First-principles data

r2SCAN ΔSCF on r2SCAN+rVV10 geometries run on ZrO2(-111) (monoclinic, hydroxylated, bridging OH at 4.5 nm⁻²), surface Zr atom (bonded to 7 O, and to F of the adsorbate; 0.9 Å below the adsorbate-free surface's top heavy atom) beside reacted XeF2 (split into Xe (with no bond to the surface) and 2 × F (on Zr)), coverage 0.75 per nm² (remark: its lab check passed, but had no case like this; its calibration, in a metal, may not carry over; other products may be lower; less sure for a transition metal in a compound) finished: core-level Zr 3d5/2 binding energy (from the vacuum level of the adsorbate-free surface, calibrated to one measured line) = 186.43 eV
HSE06 ΔSCF on r2SCAN+rVV10 geometries run on amorphous SiO2 surface with OH at an areal density of 4.1 nm⁻², Zr atom (in Cl2Zr; bonded to 2 Cl, and to 2 O of the surface) of the adsorbed product of the step O-H* + O-ZrCl3* → (O)2ZrCl2* + HCl (earlier: ZrCl4 binds at O-H and loses Cl as HCl), coverage 0.69 per nm² (remark: its lab check passed, but had no case like this; one small patch, and a learned potential made the glass; the surface is metastable, as it has a lower form; its calibration, in a metal, may not carry over; the product may have lower forms; less sure for a transition metal in a compound) finished: core-level Zr 3d5/2 binding energy (from the vacuum level of the adsorbate-free surface, calibrated to one measured line) = 188.62 eV
HSE06 ΔSCF on r2SCAN+rVV10 geometries run on amorphous Si3N4 with areal densities of 4.3 × 10¹⁴ NH2/cm² and 4.3 × 10¹⁴ NH/cm², Zr atom (bonded to 3 N and 5 C, and to N of the surface) of intact adsorbed ZrCp(NMe2)3, coverage 0.86 per nm² (remark: its lab check passed, but had no case like this; one small patch, and a learned potential made the glass; the surface is metastable, as it has a lower form; partly dissociated, with a bond stretched by over 18%; its calibration, in a metal, may not carry over; a bond of the surface opens; less sure for a transition metal in a compound) finished: core-level Zr 3d5/2 binding energy (from the vacuum level of the adsorbate-free surface, calibrated to one measured line) = 185.50 eV
r2SCAN ΔSCF on r2SCAN+rVV10 geometries run on (2×1)-reconstructed Si(100) surface with each dimer atom capped by one H, Zr atom (in C6H18N3Zr; bonded to 3 N, and to Si of the surface) of the adsorbed product of the step Si-H* + Zr(NMe2)4 → Si-Zr(NMe2)3* + HNMe2, coverage 0.85 per nm² (remark: its lab check passed, but had no case like this; its calibration, in a metal, may not carry over; the product may have lower forms; less sure for a transition metal in a compound) finished: core-level Zr 3d5/2 binding energy (from the vacuum level of the adsorbate-free surface, calibrated to one measured line) = 185.10 eV